At the vdW-DF level, a Zn atom occupying an Ir lattice site (Zn_Ir) in A15 Mo₃Ir (1 out of 8) shows an electronic DOS in a window of about ±0.4 eV centered on the Fermi energy of 1.028 states/eV per atom.
According to r2SCAN+D3(BJ)-ATM, a (10-10) slab of NiAs-type niobium monosulfide [P6₃/mmc, hexagonal] (16.9 Å thick film) has a work function of 4.07 eV.